First-principles data

LAK on r²SCAN geometries gives an O atom (bonded to 1 In and 3 Zn; 2.84 Å from the defect) at an O vacancy holding two H (charge +2; as one H on metal and a hydroxyl; the missing O was bonded to 1 In, 1 Ga and 1 Zn; nearest metals Ga at 1.6 Å, Zn at 2.0 Å, Zn at 3.0 Å, In at 3.0 Å and In at 3.6 Å) in amorphous InGaZnO4 of low density (5.24 g/cm³) (remark: such values missed their lab check; a learned potential made the glass) a quadrupole coupling C_Q of ¹⁷O of 2.50 MHz.